{"compound": "CuAu2Ti", "space_group": "P4/mmm", "system": "(110) surface, 8.4 Å slab", "method": "EAM (force field)", "specific surface energy [J m-2]": 1.21}